Relaxed structures from a DFT study of the reaction O-H* + AlHMe2 → O-AlMe2* + H2 (first ligand exchange) on hydroxylated α-Al2O3(0001), with 15.3 bridging OH per nm²

They can include metastable forms, forms that only their symmetry keeps from distorting, and reference structures, such as a clean host or a free molecule. Many lattices were held, and may come from another functional. Learned potentials proposed many of the starting structures, and made any amorphous part.

A slab (50 Al, 2 C, 28 H and 84 O atoms), relaxed in r2SCAN+rVV10 with the first 35 atoms held:
164
Lattice="12.5758 0 0 -6.2879 10.891 0 0 0 25" pbc="T T F"
Al 0.001 0 6
Al 8.085 1.556 6
Al 3.594 3.112 6
Al -0.897 4.668 6
Al 7.187 6.224 6
Al 2.696 7.78 6
Al -1.796 9.335 6
O 11.002 0.59 6.137
O 1.299 1.069 6.137
O 3.871 1.453 6.137
O 6.511 2.146 6.137
O 9.383 2.625 6.137
O -0.621 3.009 6.137
O 2.019 3.702 6.137
O 4.892 4.181 6.137
O 7.464 4.565 6.137
O -2.472 5.258 6.137
O 0.401 5.737 6.137
O 2.972 6.121 6.137
O 5.612 6.814 6.137
O -4.091 7.293 6.137
O -1.519 7.677 6.137
O 1.121 8.369 6.137
O 3.994 8.848 6.137
O 6.565 9.233 6.137
O -3.37 9.925 6.137
O -0.498 10.404 6.137
O 2.074 10.789 6.137
Al 5.391 1.038 7.002
Al 0.899 2.594 7.002
Al 8.984 4.149 7.002
Al 4.492 5.705 7.002
Al 0.001 7.261 7.002
Al -4.491 8.817 7.002
Al 3.594 10.373 7.002
Al 2.695 0.518 7.279
Al 10.78 2.074 7.279
Al 6.291 3.631 7.277
Al 1.796 5.189 7.278
Al -2.695 6.743 7.277
Al 5.39 8.299 7.28
Al 0.9 9.854 7.277
O 4.276 0.068 8.279
O 6.787 0.559 8.275
O 9.6 0.931 8.276
O -0.212 1.624 8.28
O 2.297 2.121 8.284
O 5.108 2.49 8.28
O 7.87 3.176 8.279
O 10.38 3.668 8.272
O 0.62 4.045 8.283
O 3.379 4.732 8.28
O 5.887 5.222 8.278
O 8.698 5.598 8.274
O -1.116 6.29 8.273
O 1.399 6.782 8.275
O 4.206 7.151 8.279
O 6.97 7.846 8.277
O -3.095 8.34 8.273
O -0.285 8.712 8.274
O 2.479 9.402 8.275
O 4.992 9.894 8.275
O -4.774 10.27 8.278
Al 3.597 3.114 9.139
Al -0.903 4.667 9.144
Al 7.188 6.222 9.149
Al -1.798 9.333 9.148
Al 0.001 0.002 9.152
Al 8.091 1.551 9.15
Al 2.694 7.782 9.156
Al 5.396 1.031 9.604
Al 0.901 2.601 9.617
Al 8.98 4.145 9.605
Al 4.491 5.708 9.604
Al -0.008 7.27 9.6
Al -4.495 8.816 9.606
Al 3.593 10.366 9.61
O 0.198 5.636 10.446
O -1.527 7.902 10.449
O 8.36 0.119 10.456
O 11.19 0.476 10.462
O 1.117 0.97 10.469
O 3.866 1.671 10.452
O 6.699 2.031 10.461
O 9.198 2.515 10.462
O -0.624 3.233 10.457
O 2.217 3.61 10.499
O 4.701 4.078 10.485
O 7.462 4.786 10.459
O -2.292 5.138 10.454
O 2.968 6.324 10.464
O 5.804 6.697 10.454
O 8.3 7.184 10.456
O 1.307 8.25 10.455
O 3.804 8.733 10.455
O 6.565 9.46 10.458
O -3.187 9.811 10.462
O -0.683 10.295 10.46
Al 2.692 0.505 11.387
Al 10.782 2.068 11.386
Al 6.309 3.626 11.383
Al 1.743 5.242 11.37
Al -2.694 6.736 11.378
Al 5.392 8.295 11.383
Al 0.907 9.842 11.381
Al 12.551 0.014 11.724
Al 8.066 1.567 11.72
Al 3.6 3.079 11.686
Al -0.924 4.677 11.711
Al 7.168 6.247 11.716
Al 2.669 7.767 11.739
Al -1.816 9.346 11.716
O 5.134 2.639 12.548
O 0.641 4.216 12.543
O 4.251 7.3 12.522
O -0.27 8.869 12.55
O 6.94 0.435 12.602
H 4.838 0.582 12.634
O 9.608 1.097 12.559
O -0.425 1.539 12.623
O 2.471 2.017 12.625
H 0.328 2.155 12.649
O 7.666 3.093 12.621
O -2.041 3.551 12.604
H 8.423 3.706 12.65
O 6.038 5.109 12.603
O 8.705 5.763 12.56
O -1.326 6.203 12.586
H -0.583 6.828 12.636
O 6.772 7.768 12.612
O -2.937 8.216 12.605
H 7.53 8.377 12.643
O 2.272 9.309 12.61
O 5.133 9.774 12.597
H 3.035 9.913 12.643
O -4.765 10.444 12.563
O -2.217 10.874 12.615
O 3.306 4.653 12.685
H 4.048 5.315 12.66
O 1.637 6.622 12.663
H 7.323 0.141 13.433
H 2.868 1.695 13.44
H -1.667 3.28 13.447
H 6.425 4.837 13.44
H -2.55 7.938 13.442
H 5.471 9.483 13.449
H 9.785 1.321 13.473
H 5.336 2.817 13.466
H 0.784 4.432 13.474
H 8.879 6.021 13.466
H 4.36 7.509 13.454
H -0.116 9.075 13.473
H -4.601 10.66 13.482
H 2.812 4.741 13.632
Al 1.704 6.609 14.448
H 2.123 4.944 14.64
H 3.343 8.583 15.016
H -0.803 6.166 15.059
H 4.182 7.038 15.291
C 3.208 7.546 15.35
H -0.438 7.872 15.277
C -0.02 6.86 15.382
H 2.98 7.597 16.423
H 0.134 6.713 16.458

A slab (50 Al, 2 C, 28 H and 84 O atoms), relaxed in r2SCAN+rVV10 with the first 35 atoms held:
164
Lattice="12.5758 0 0 -6.2879 10.891 0 0 0 25" pbc="T T F"
Al 0.001 0 6
Al 8.085 1.556 6
Al 3.594 3.112 6
Al -0.897 4.668 6
Al 7.187 6.224 6
Al 2.696 7.78 6
Al -1.796 9.335 6
O 11.002 0.59 6.137
O 1.299 1.069 6.137
O 3.871 1.453 6.137
O 6.511 2.146 6.137
O 9.383 2.625 6.137
O -0.621 3.009 6.137
O 2.019 3.702 6.137
O 4.892 4.181 6.137
O 7.464 4.565 6.137
O -2.472 5.258 6.137
O 0.401 5.737 6.137
O 2.972 6.121 6.137
O 5.612 6.814 6.137
O -4.091 7.293 6.137
O -1.519 7.677 6.137
O 1.121 8.369 6.137
O 3.994 8.848 6.137
O 6.565 9.233 6.137
O -3.37 9.925 6.137
O -0.498 10.404 6.137
O 2.074 10.789 6.137
Al 5.391 1.038 7.002
Al 0.899 2.594 7.002
Al 8.984 4.149 7.002
Al 4.492 5.705 7.002
Al 0.001 7.261 7.002
Al -4.491 8.817 7.002
Al 3.594 10.373 7.002
Al 2.694 0.52 7.278
Al 10.781 2.076 7.282
Al 6.288 3.631 7.278
Al 1.797 5.185 7.28
Al -2.694 6.741 7.278
Al 5.393 8.299 7.277
Al 0.898 9.855 7.275
O 4.274 0.068 8.271
O 6.791 0.557 8.278
O 9.595 0.927 8.284
O -0.217 1.625 8.28
O 2.295 2.117 8.278
O 5.106 2.487 8.279
O 7.87 3.175 8.28
O 10.382 3.669 8.28
O 0.616 4.047 8.28
O 3.38 4.734 8.276
O 5.891 5.224 8.271
O 8.701 5.597 8.275
O -1.111 6.289 8.281
O 1.395 6.786 8.275
O 4.21 7.156 8.274
O 6.973 7.845 8.275
O -3.094 8.338 8.27
O -0.28 8.712 8.276
O 2.479 9.402 8.274
O 4.99 9.894 8.28
O -4.776 10.268 8.275
Al 7.19 6.218 9.147
Al 2.696 7.779 9.121
Al -1.798 9.334 9.135
Al 0.005 0.006 9.153
Al 8.084 1.555 9.152
Al 3.588 3.115 9.155
Al -0.893 4.668 9.158
Al 5.38 1.047 9.599
Al 0.902 2.606 9.62
Al 8.985 4.144 9.609
Al 4.493 5.696 9.606
Al -0.001 7.258 9.612
Al -4.497 8.814 9.603
Al 3.597 10.372 9.61
O 2.956 6.327 10.436
O 5.812 6.695 10.443
O -1.526 7.904 10.448
O -0.697 10.305 10.44
O 8.367 0.091 10.486
O 11.186 0.475 10.471
O 1.107 0.964 10.462
O 3.863 1.677 10.456
O 6.703 2.017 10.468
O 9.199 2.506 10.465
O -0.618 3.237 10.471
O 2.2 3.601 10.48
O 4.713 4.069 10.458
O 7.466 4.778 10.459
O -2.286 5.142 10.462
O 0.217 5.642 10.482
O 8.303 7.183 10.455
O 1.316 8.276 10.466
O 3.799 8.742 10.467
O 6.562 9.458 10.457
O -3.194 9.816 10.452
Al 0.861 9.852 11.346
Al 2.686 0.521 11.385
Al 10.787 2.072 11.395
Al 6.294 3.618 11.387
Al -2.694 6.737 11.381
Al 5.413 8.293 11.375
Al 1.793 5.214 11.482
Al 2.714 7.721 11.643
Al 12.546 0.015 11.729
Al 8.08 1.561 11.726
Al 3.571 3.131 11.713
Al -0.918 4.69 11.724
Al 7.168 6.234 11.713
Al -1.843 9.355 11.689
O 4.273 7.295 12.472
O -0.289 8.903 12.529
O 6.973 0.397 12.599
H 4.799 0.618 12.632
O 9.613 1.088 12.581
O -0.42 1.541 12.628
O 2.439 1.999 12.596
O 5.116 2.635 12.557
O 7.663 3.078 12.627
O -2.044 3.553 12.608
O 0.609 4.254 12.612
O 3.19 4.633 12.629
O 6.05 5.098 12.606
O 8.71 5.762 12.558
O -1.329 6.216 12.617
H -0.57 6.825 12.63
O 6.78 7.763 12.61
O -2.948 8.224 12.594
H 7.544 8.366 12.638
O 5.129 9.765 12.611
O -4.772 10.431 12.559
O -2.224 10.871 12.61
H 0.341 2.148 12.662
H 8.417 3.694 12.656
H 3.923 5.269 12.669
O 1.631 6.713 12.687
O 2.28 9.155 12.821
H 3.067 9.734 12.909
H -1.641 3.284 13.439
H 6.446 4.821 13.437
H 4.432 7.364 13.415
H -2.563 7.957 13.434
H -0.265 9.216 13.438
H 5.521 9.447 13.431
H 7.305 0.159 13.467
H 9.776 1.383 13.478
H 2.795 1.741 13.45
H 5.268 2.912 13.462
H 0.756 4.611 13.492
H 8.878 6.015 13.467
H -4.598 10.665 13.472
Al 1.79 7.75 14.111
H 2.198 4.59 14.927
H -0.702 7.569 14.904
H 3.933 6.625 15.176
C 0.198 8.092 15.248
H 4.102 8.383 15.212
C 3.374 7.562 15.303
H -0.079 9.149 15.391
H 1.731 4.598 15.514
H 0.41 7.726 16.26
H 3.058 7.574 16.353

A slab (50 Al, 2 C, 28 H and 84 O atoms), relaxed in r2SCAN+rVV10 with the first 35 atoms held:
164
Lattice="12.5758 0 0 -6.2879 10.891 0 0 0 25" pbc="T T F"
Al 0.001 0 6
Al 8.085 1.556 6
Al 3.594 3.112 6
Al -0.897 4.668 6
Al 7.187 6.224 6
Al 2.696 7.78 6
Al -1.796 9.335 6
O 11.002 0.59 6.137
O 1.299 1.069 6.137
O 3.871 1.453 6.137
O 6.511 2.146 6.137
O 9.383 2.625 6.137
O -0.621 3.009 6.137
O 2.019 3.702 6.137
O 4.892 4.181 6.137
O 7.464 4.565 6.137
O -2.472 5.258 6.137
O 0.401 5.737 6.137
O 2.972 6.121 6.137
O 5.612 6.814 6.137
O -4.091 7.293 6.137
O -1.519 7.677 6.137
O 1.121 8.369 6.137
O 3.994 8.848 6.137
O 6.565 9.233 6.137
O -3.37 9.925 6.137
O -0.498 10.404 6.137
O 2.074 10.789 6.137
Al 5.391 1.038 7.002
Al 0.899 2.594 7.002
Al 8.984 4.149 7.002
Al 4.492 5.705 7.002
Al 0.001 7.261 7.002
Al -4.491 8.817 7.002
Al 3.594 10.373 7.002
Al 2.695 0.518 7.279
Al 10.78 2.074 7.279
Al 6.291 3.63 7.277
Al 1.797 5.187 7.278
Al -2.695 6.743 7.277
Al 5.39 8.299 7.28
Al 0.899 9.855 7.277
O 4.277 0.068 8.277
O 6.788 0.559 8.275
O 9.6 0.931 8.276
O -0.214 1.624 8.279
O 2.296 2.121 8.283
O 5.11 2.49 8.277
O 7.871 3.176 8.277
O 10.382 3.669 8.275
O 0.619 4.043 8.282
O 3.378 4.732 8.281
O 5.886 5.223 8.278
O 8.699 5.598 8.275
O -1.116 6.291 8.273
O 1.4 6.781 8.276
O 4.205 7.152 8.279
O 6.97 7.845 8.276
O -3.094 8.338 8.274
O -0.284 8.711 8.275
O 2.481 9.402 8.276
O 4.992 9.893 8.277
O -4.774 10.268 8.275
Al 3.6 3.111 9.142
Al -0.901 4.668 9.145
Al 7.188 6.222 9.148
Al -1.798 9.334 9.15
Al 0.002 0 9.151
Al 8.089 1.553 9.151
Al 2.694 7.781 9.151
Al 5.394 1.033 9.605
Al 0.899 2.596 9.613
Al 8.979 4.147 9.607
Al 4.493 5.706 9.605
Al -0.007 7.27 9.6
Al -4.495 8.816 9.607
Al 3.593 10.37 9.609
O 3.866 1.675 10.446
O 0.197 5.632 10.441
O 8.362 0.119 10.458
O 11.188 0.476 10.464
O 1.112 0.961 10.457
O 6.7 2.032 10.459
O 9.2 2.517 10.462
O -0.616 3.234 10.466
O 2.21 3.614 10.494
O 4.695 4.075 10.482
O 7.459 4.786 10.455
O -2.291 5.141 10.46
O 2.974 6.323 10.474
O 5.799 6.704 10.454
O 8.298 7.184 10.458
O -1.523 7.901 10.456
O 1.311 8.257 10.451
O 3.807 8.734 10.46
O 6.564 9.456 10.46
O -3.186 9.81 10.459
O -0.683 10.295 10.459
Al 2.693 0.506 11.387
Al 10.783 2.07 11.39
Al 6.304 3.623 11.39
Al 1.749 5.21 11.355
Al -2.696 6.738 11.385
Al 5.394 8.294 11.388
Al 0.902 9.848 11.384
Al 12.555 0.016 11.721
Al 8.069 1.572 11.719
Al 3.591 3.093 11.698
Al -0.927 4.682 11.714
Al 7.167 6.241 11.713
Al 2.679 7.796 11.723
Al -1.817 9.351 11.718
O 5.127 2.636 12.549
O 1.548 6.656 12.547
O 6.94 0.439 12.601
H 4.813 0.599 12.646
O 9.608 1.097 12.565
O -0.42 1.54 12.622
O 2.433 2.005 12.554
H 0.339 2.15 12.649
O 7.659 3.092 12.621
O -2.038 3.551 12.609
O 0.632 4.252 12.589
O 6.015 5.113 12.558
H 4.049 5.238 12.614
O 8.703 5.76 12.557
O -1.322 6.208 12.61
H -0.576 6.835 12.622
O 4.219 7.315 12.559
O 6.763 7.757 12.62
O -2.946 8.219 12.597
O -0.275 8.874 12.557
O 2.27 9.315 12.62
O 5.14 9.773 12.6
O -4.768 10.436 12.564
O -2.226 10.872 12.614
H 8.403 3.718 12.663
H 7.518 8.371 12.65
H 3.024 9.931 12.651
O 3.281 4.628 12.762
H 7.323 0.157 13.436
H -1.644 3.274 13.441
H -2.574 7.943 13.439
H 5.514 9.495 13.441
H 9.773 1.349 13.474
H 2.688 1.795 13.456
H 5.347 2.773 13.472
H 0.689 4.637 13.473
H 6.252 4.91 13.467
H 8.863 5.993 13.472
H 1.698 6.439 13.487
H 4.364 7.546 13.478
H -0.104 9.112 13.469
H -4.586 10.672 13.475
Al 3.1 4.586 14.658
H 1.849 5.626 14.855
H 5.231 6.153 15.001
H 1.631 2.444 15.108
H 3.35 2.017 15.268
C 2.614 2.822 15.413
H 5.598 4.474 15.401
C 4.804 5.237 15.426
H 2.56 2.958 16.502
H 4.644 5.437 16.494

A slab (50 Al, 2 C, 28 H and 84 O atoms), relaxed in r2SCAN+rVV10 with the first 35 atoms held:
164
Lattice="12.5758 0 0 -6.2879 10.891 0 0 0 25" pbc="T T F"
Al 0.001 0 6
Al 8.085 1.556 6
Al 3.594 3.112 6
Al -0.897 4.668 6
Al 7.187 6.224 6
Al 2.696 7.78 6
Al -1.796 9.335 6
O 11.002 0.59 6.137
O 1.299 1.069 6.137
O 3.871 1.453 6.137
O 6.511 2.146 6.137
O 9.383 2.625 6.137
O -0.621 3.009 6.137
O 2.019 3.702 6.137
O 4.892 4.181 6.137
O 7.464 4.565 6.137
O -2.472 5.258 6.137
O 0.401 5.737 6.137
O 2.972 6.121 6.137
O 5.612 6.814 6.137
O -4.091 7.293 6.137
O -1.519 7.677 6.137
O 1.121 8.369 6.137
O 3.994 8.848 6.137
O 6.565 9.233 6.137
O -3.37 9.925 6.137
O -0.498 10.404 6.137
O 2.074 10.789 6.137
Al 5.391 1.038 7.002
Al 0.899 2.594 7.002
Al 8.984 4.149 7.002
Al 4.492 5.705 7.002
Al 0.001 7.261 7.002
Al -4.491 8.817 7.002
Al 3.594 10.373 7.002
Al 2.695 0.52 7.277
Al 10.779 2.075 7.278
Al 6.289 3.631 7.28
Al 1.798 5.188 7.278
Al -2.694 6.741 7.279
Al 5.39 8.298 7.279
Al 0.901 9.854 7.278
O 4.276 0.065 8.279
O 6.786 0.557 8.278
O 9.597 0.931 8.276
O -0.217 1.623 8.274
O 2.298 2.114 8.276
O 5.104 2.484 8.28
O 7.869 3.178 8.278
O 10.38 3.672 8.275
O 0.615 4.044 8.276
O 3.378 4.734 8.276
O 5.89 5.225 8.277
O 8.7 5.601 8.277
O -1.113 6.291 8.277
O 1.399 6.782 8.275
O 4.21 7.154 8.276
O 6.973 7.846 8.279
O -3.094 8.343 8.28
O -0.28 8.713 8.277
O 2.48 9.401 8.278
O 4.99 9.894 8.272
O -4.77 10.268 8.281
Al 3.592 3.113 9.149
Al -1.79 9.334 9.138
Al 6.283 10.89 9.143
Al 8.087 1.554 9.152
Al -0.899 4.668 9.15
Al 7.188 6.223 9.153
Al 2.699 7.776 9.151
Al 5.392 1.039 9.604
Al 0.891 2.603 9.6
Al 8.981 4.149 9.608
Al 4.492 5.703 9.609
Al 0.005 7.258 9.606
Al -4.493 8.819 9.611
Al 3.588 10.37 9.608
O 1.097 0.967 10.442
O -1.527 7.897 10.444
O 8.359 0.119 10.461
O 11.183 0.476 10.46
O 3.864 1.653 10.472
O 6.7 2.031 10.457
O 9.197 2.517 10.46
O -0.624 3.234 10.458
O 2.208 3.586 10.458
O 4.705 4.065 10.456
O 7.465 4.791 10.461
O -2.288 5.146 10.462
O 0.217 5.628 10.46
O 2.973 6.34 10.459
O 5.801 6.699 10.463
O 8.302 7.193 10.468
O 1.312 8.255 10.458
O 3.811 8.739 10.459
O 6.56 9.457 10.451
O -3.171 9.827 10.487
O -0.69 10.304 10.478
Al 2.65 0.531 11.35
Al 10.779 2.073 11.385
Al 6.296 3.627 11.386
Al 1.803 5.181 11.389
Al -2.695 6.736 11.39
Al 5.394 8.294 11.386
Al 0.915 9.845 11.4
Al 12.547 0.017 11.712
Al 8.066 1.571 11.721
Al 3.584 3.131 11.718
Al -0.919 4.687 11.716
Al 7.164 6.239 11.726
Al 2.679 7.795 11.719
Al -1.789 9.32 11.69
O 5.127 2.638 12.525
O -0.256 8.862 12.53
O -4.75 10.446 12.517
O 6.932 0.44 12.6
H 4.902 0.629 12.583
O 9.607 1.097 12.56
O -0.422 1.541 12.613
O 2.449 1.988 12.566
H 0.321 2.169 12.626
O 7.663 3.093 12.62
O -2.047 3.556 12.598
O 0.621 4.208 12.567
O 3.171 4.641 12.624
O 6.034 5.105 12.596
O 8.709 5.78 12.567
O -1.319 6.211 12.613
O 1.553 6.66 12.599
H -0.567 6.829 12.641
O 4.221 7.321 12.561
O 6.766 7.766 12.621
O -2.919 8.243 12.621
H 7.523 8.377 12.64
O 2.285 9.318 12.617
O 5.15 9.777 12.606
H 3.039 9.933 12.645
H 8.42 3.704 12.653
H 3.927 5.255 12.658
O -2.119 10.874 12.744
H -1.672 3.28 13.439
H 6.377 4.815 13.446
H 1.926 6.399 13.445
H 5.531 9.505 13.446
H 7.267 0.155 13.455
H 9.774 1.331 13.474
H 2.608 1.828 13.499
H 5.298 2.755 13.461
H 0.772 4.493 13.47
H 8.875 6.026 13.478
H 4.384 7.572 13.471
H -2.516 7.961 13.451
H -0.205 9.039 13.479
H -4.605 10.601 13.456
Al -2.14 10.726 14.65
H -1.204 9.425 14.923
H 5.948 1.724 15.019
H -4.454 9.498 15.116
H 4.32 2.406 15.224
H 1.574 0.357 15.26
C 4.933 1.504 15.373
C -3.969 10.446 15.379
H 5.013 1.39 16.462
H -3.797 10.398 16.464

A slab (50 Al, 2 C, 28 H and 84 O atoms), relaxed in r2SCAN+rVV10 with the first 35 atoms held:
164
Lattice="12.5758 0 0 -6.2879 10.891 0 0 0 25" pbc="T T F"
Al 0.001 0 6
Al 8.085 1.556 6
Al 3.594 3.112 6
Al -0.897 4.668 6
Al 7.187 6.224 6
Al 2.696 7.78 6
Al -1.796 9.335 6
O 11.002 0.59 6.137
O 1.299 1.069 6.137
O 3.871 1.453 6.137
O 6.511 2.146 6.137
O 9.383 2.625 6.137
O -0.621 3.009 6.137
O 2.019 3.702 6.137
O 4.892 4.181 6.137
O 7.464 4.565 6.137
O -2.472 5.258 6.137
O 0.401 5.737 6.137
O 2.972 6.121 6.137
O 5.612 6.814 6.137
O -4.091 7.293 6.137
O -1.519 7.677 6.137
O 1.121 8.369 6.137
O 3.994 8.848 6.137
O 6.565 9.233 6.137
O -3.37 9.925 6.137
O -0.498 10.404 6.137
O 2.074 10.789 6.137
Al 5.391 1.038 7.002
Al 0.899 2.594 7.002
Al 8.984 4.149 7.002
Al 4.492 5.705 7.002
Al 0.001 7.261 7.002
Al -4.491 8.817 7.002
Al 3.594 10.373 7.002
Al 2.695 0.517 7.279
Al 10.78 2.075 7.28
Al 6.292 3.63 7.277
Al 1.796 5.189 7.277
Al -2.693 6.742 7.278
Al 5.39 8.298 7.279
Al 0.899 9.855 7.278
O 4.274 0.07 8.28
O 6.786 0.559 8.276
O 9.6 0.931 8.277
O -0.214 1.622 8.278
O 2.295 2.119 8.285
O 5.107 2.489 8.279
O 7.872 3.175 8.278
O 10.384 3.668 8.277
O 0.618 4.042 8.283
O 3.378 4.734 8.278
O 5.888 5.222 8.276
O 8.702 5.597 8.275
O -1.116 6.292 8.273
O 1.4 6.782 8.274
O 4.208 7.153 8.277
O 6.973 7.843 8.277
O -3.095 8.34 8.274
O -0.285 8.714 8.274
O 2.482 9.403 8.276
O 4.992 9.892 8.275
O -4.775 10.268 8.277
Al 3.598 3.116 9.138
Al 7.193 6.218 9.148
Al 6.287 10.89 9.147
Al 8.089 1.552 9.152
Al -0.901 4.671 9.154
Al 2.694 7.781 9.151
Al -1.798 9.335 9.153
Al 5.391 1.036 9.607
Al 0.898 2.597 9.608
Al 8.987 4.145 9.611
Al 4.496 5.709 9.6
Al -0.008 7.275 9.602
Al -4.493 8.808 9.607
Al 3.589 10.367 9.609
O 0.198 5.636 10.436
O 1.31 8.266 10.445
O 8.359 0.121 10.457
O 11.185 0.469 10.464
O 1.103 0.962 10.464
O 3.858 1.681 10.458
O 6.696 2.034 10.461
O 9.204 2.515 10.466
O -0.611 3.219 10.473
O 2.214 3.62 10.488
O 4.7 4.077 10.473
O 7.465 4.782 10.454
O -2.279 5.131 10.465
O 2.979 6.332 10.463
O 5.804 6.697 10.451
O 8.306 7.178 10.46
O -1.524 7.907 10.456
O 3.808 8.733 10.461
O 6.56 9.444 10.457
O -3.192 9.812 10.46
O -0.691 10.301 10.462
Al 2.681 0.509 11.374
Al 10.787 2.065 11.395
Al 6.306 3.622 11.393
Al 1.757 5.243 11.351
Al -2.678 6.731 11.387
Al 5.391 8.269 11.389
Al 0.897 9.854 11.387
Al 8.07 1.573 11.721
Al 3.599 3.116 11.687
Al -0.891 4.672 11.735
Al 7.181 6.232 11.712
Al 2.675 7.809 11.728
Al -1.825 9.362 11.725
Al 6.246 10.859 11.711
O 6.022 5.111 12.55
O 1.53 6.682 12.529
O 4.037 0.007 12.611
O 6.933 0.449 12.595
O 9.608 1.096 12.566
O 2.378 2.063 12.565
O 5.109 2.641 12.562
O 7.659 3.091 12.621
O -1.999 3.536 12.619
O 0.687 4.323 12.602
H 4.05 5.264 12.593
O 8.718 5.752 12.556
O -1.308 6.204 12.602
H -0.546 6.809 12.638
O 4.213 7.297 12.556
O 6.768 7.744 12.619
O -2.943 8.219 12.604
H 7.527 8.352 12.647
O -0.283 8.893 12.559
O 2.267 9.327 12.619
O 5.127 9.737 12.597
O -4.772 10.447 12.555
H 4.792 0.622 12.65
O -0.446 1.465 12.654
H 0.402 1.921 12.714
H 1.055 3.436 12.695
H 8.395 3.727 12.664
O 3.283 4.654 12.74
H 3.016 9.948 12.652
H 7.294 0.172 13.442
H -2.561 7.935 13.439
H 5.488 9.469 13.447
H 9.77 1.35 13.475
H 2.648 1.849 13.467
H 5.297 2.855 13.478
H -1.622 3.292 13.47
H 6.225 4.918 13.469
H 8.88 5.973 13.474
H 1.679 6.441 13.468
H 4.347 7.513 13.481
H -0.09 9.087 13.477
H -4.574 10.614 13.477
Al 3.071 4.673 14.644
H 2.161 5.993 14.893
H 1.284 2.732 14.988
H 5.389 5.871 15.113
H 2.922 2.122 15.334
H 5.611 4.121 15.258
C 2.272 3.011 15.371
C 4.89 4.939 15.408
H 2.134 3.196 16.446
H 4.77 4.999 16.499

A slab (50 Al, 2 C, 28 H and 84 O atoms), relaxed in r2SCAN+rVV10 with the first 35 atoms held:
164
Lattice="12.5758 0 0 -6.2879 10.891 0 0 0 25" pbc="T T F"
Al 0.001 0 6
Al 8.085 1.556 6
Al 3.594 3.112 6
Al -0.897 4.668 6
Al 7.187 6.224 6
Al 2.696 7.78 6
Al -1.796 9.335 6
O 11.002 0.59 6.137
O 1.299 1.069 6.137
O 3.871 1.453 6.137
O 6.511 2.146 6.137
O 9.383 2.625 6.137
O -0.621 3.009 6.137
O 2.019 3.702 6.137
O 4.892 4.181 6.137
O 7.464 4.565 6.137
O -2.472 5.258 6.137
O 0.401 5.737 6.137
O 2.972 6.121 6.137
O 5.612 6.814 6.137
O -4.091 7.293 6.137
O -1.519 7.677 6.137
O 1.121 8.369 6.137
O 3.994 8.848 6.137
O 6.565 9.233 6.137
O -3.37 9.925 6.137
O -0.498 10.404 6.137
O 2.074 10.788 6.137
Al 5.39 1.038 7.002
Al 0.899 2.594 7.002
Al 8.984 4.149 7.002
Al 4.492 5.705 7.002
Al 0.001 7.261 7.002
Al -4.49 8.817 7.002
Al 3.594 10.373 7.002
Al 2.695 0.518 7.279
Al 10.78 2.074 7.28
Al 6.291 3.631 7.277
Al 1.797 5.188 7.278
Al -2.694 6.742 7.278
Al 5.391 8.299 7.28
Al 0.899 9.855 7.277
O 4.277 0.068 8.278
O 6.788 0.558 8.275
O 9.6 0.931 8.277
O -0.213 1.623 8.278
O 2.296 2.12 8.281
O 5.11 2.49 8.278
O 7.87 3.177 8.278
O 10.38 3.67 8.273
O 0.62 4.044 8.282
O 3.378 4.733 8.281
O 5.887 5.224 8.278
O 8.699 5.599 8.276
O -1.116 6.291 8.274
O 1.399 6.782 8.276
O 4.205 7.151 8.281
O 6.971 7.846 8.278
O -3.094 8.339 8.275
O -0.283 8.712 8.276
O 2.48 9.402 8.276
O 4.992 9.893 8.277
O -4.773 10.269 8.277
Al 3.599 3.111 9.14
Al -0.903 4.666 9.148
Al 0.002 0 9.152
Al 8.089 1.553 9.15
Al 7.189 6.222 9.151
Al 2.692 7.782 9.15
Al -1.797 9.335 9.15
Al 5.395 1.034 9.606
Al 0.897 2.597 9.613
Al 8.981 4.147 9.608
Al 4.491 5.708 9.605
Al -0.008 7.269 9.601
Al -4.493 8.817 9.608
Al 3.594 10.37 9.609
O 3.865 1.675 10.447
O 0.197 5.633 10.442
O 8.363 0.117 10.46
O 11.19 0.476 10.463
O 1.116 0.969 10.465
O 6.703 2.031 10.456
O 9.2 2.516 10.461
O -0.625 3.233 10.453
O 2.222 3.605 10.488
O 4.701 4.082 10.481
O 7.462 4.787 10.459
O -2.29 5.142 10.462
O 2.964 6.319 10.473
O 5.803 6.698 10.457
O 8.299 7.185 10.459
O -1.522 7.903 10.458
O 1.31 8.254 10.457
O 3.807 8.733 10.456
O 6.567 9.459 10.46
O -3.185 9.814 10.462
O -0.682 10.296 10.462
Al 2.694 0.514 11.388
Al 10.784 2.072 11.387
Al 6.308 3.623 11.388
Al 1.746 5.197 11.353
Al -2.695 6.739 11.383
Al 5.398 8.296 11.385
Al 0.905 9.846 11.387
Al 12.554 0.018 11.724
Al 8.07 1.57 11.718
Al 3.601 3.099 11.695
Al -0.923 4.683 11.722
Al 7.168 6.242 11.719
Al 2.686 7.794 11.722
Al -1.818 9.354 11.717
O 5.139 2.636 12.526
O 0.639 4.225 12.528
O 4.234 7.307 12.521
O 6.943 0.437 12.602
H 4.826 0.6 12.635
O 9.61 1.097 12.562
O -0.422 1.542 12.62
O 2.462 2.021 12.609
H 0.329 2.161 12.645
O 7.67 3.094 12.62
O -2.039 3.552 12.608
H 8.427 3.706 12.649
O 6.037 5.108 12.602
H 4.027 5.287 12.585
O 8.707 5.764 12.56
O -1.325 6.212 12.611
O 1.551 6.652 12.558
H -0.582 6.84 12.624
O 6.767 7.762 12.619
O -2.947 8.223 12.598
O -0.277 8.877 12.567
O 2.273 9.308 12.624
O 5.136 9.774 12.595
O -4.765 10.447 12.566
O -2.219 10.879 12.616
O 3.289 4.648 12.749
H 7.524 8.374 12.65
H 3.03 9.92 12.657
H 7.324 0.167 13.442
H 2.837 1.738 13.449
H -1.653 3.28 13.446
H 6.398 4.824 13.447
H -2.57 7.945 13.437
H 5.478 9.484 13.445
H 9.78 1.345 13.471
H 5.288 2.777 13.463
H 0.83 4.368 13.476
H 8.878 6.003 13.471
H 1.627 6.488 13.501
H 4.395 7.427 13.459
H -0.125 9.154 13.471
H -4.602 10.689 13.479
Al 3.146 4.594 14.644
H 1.531 4.527 14.862
H 3.923 2.035 15.107
H 4.905 6.478 15.12
H 3.281 7.201 15.128
C 4.125 3.061 15.437
H 5.219 3.187 15.416
C 3.851 6.295 15.374
H 3.869 3.076 16.506
H 3.82 6.221 16.469
